Calculated properties

## Ga$_{6}$HfTi$_{5}$ (Immm, No. 71), neutral $\mathrm{V_{Ga}}$ (next to 4 Ga, 2 Hf and 6 Ti), vs. pure elements, 36 atoms/cell
r²SCAN+SOC results
remark: doubtful: it includes the strain energy of another functional's geometry
formation energy: 2.40 eV

## HLiSe (Cc, No. 9), neutral $\mathrm{Se_{i}}$, vs. pure elements, 72 atoms/cell
DFT-r2SCAN results
formation energy: 0.91 eV

## C$_{3}$Ru$_{2}$Ti$_{5}$ (R-3m, No. 166), neutral $\mathrm{V_{Ti}}$ (site 3 of 3), vs. pure elements, 40 atoms/cell
DFT-r2SCAN results
formation energy: 4.76 eV

## Ru2CoPtAl4 (Cmmm), neutral ruthenium-on-platinum antisite (Ru_{Pt}), 32-atom cell, μi = μi(pure element)
DFT-HSE06 results
remark: doubtful: it includes the strain energy of another functional's geometry
formation energy: 1.15 eV

## Mo$_{5}$NbW$_{2}$ (I4/mmm, No. 139), neutral $\mathrm{V_{Nb}}$, vs. pure elements, 32 atoms/cell
MACE-MPA-0 (machine-learned potential) results
formation energy: 3.84 eV

## PdCuSn4 (Fmmm), neutral Sn-on-Pd antisite, 24-atom cell, from the pure elements
optB88-vdW results
remark: doubtful: it includes the strain energy of another functional's geometry
formation energy: 2.40 eV

## HfNbMo2N4 (P3m1), neutral Nb-on-Hf antisite, 32-atom cell, from the pure elements
DFT-r2SCAN results
formation energy: 0.66 eV

## GeS$_{3}$Se$_{3}$Sn$_{2}$ (P3m1, No. 156), neutral $\mathrm{Sn_{i}}$, vs. pure elements, 36 atoms/cell
PET-OMat-S+D3(BJ) (machine-learned potential) results
formation energy: -0.50 eV

## Ga$_{2}$O$_{4}$Sr (Ama2, No. 40), neutral $\mathrm{V_{O}}$ (site 1 of 3), vs. pure elements, 42 atoms/cell
DFT-r2SCAN results
formation energy: 4.21 eV

## Ba$_{2}$Ge$_{3}$InZn$_{4}$ (P-4m2, No. 115), neutral $\mathrm{V_{Ge}}$ (4-fold site), vs. pure elements, 30 atoms/cell
PET-OMat-S (machine-learned potential) results
formation energy: 0.90 eV

## CoGeLaN (P4/nmm, No. 129), neutral $\mathrm{V_{Co}}$, vs. pure elements, 32 atoms/cell
DFT-r2SCAN results
formation energy: 1.38 eV

## P$_{3}$SSe$_{4}$Y$_{8}$ (R-3m, No. 166), neutral $\mathrm{P_{i}}$, vs. pure elements, 32 atoms/cell
DFT-PBEsol results
formation energy: 2.42 eV

## Ag$_{2}$BiIn$_{3}$ (Fmm2, No. 42), neutral $\mathrm{V_{Bi}}$, vs. pure elements, 36 atoms/cell
DFT (LDA) results
remark: doubtful: it includes the strain energy of another functional's geometry
formation energy: 0.82 eV

## CGe$_{2}$Si (Pm, No. 6), neutral $\mathrm{V_{C}}$ (site 1 of 3), vs. pure elements, 24 atoms/cell
DFT-HSE06 results
remark: doubtful: it includes the strain energy of another functional's geometry
formation energy: 0.33 eV

## ordered SrAg$_{2}$In$_{1.5}$Al$_{0.5}$ (P-4m2, No. 115), neutral $\mathrm{In_{Ag}}$ (site 1 of 3), vs. pure elements, 30 atoms/cell
DFT-PBEsol results
formation energy: -0.27 eV

## C$_{5}$TaTi$_{5}$ (P-1, No. 2), neutral $\mathrm{V_{C}}$ (site 2 of 3), vs. pure elements, 33 atoms/cell
DFT-r2SCAN results
formation energy: 2.38 eV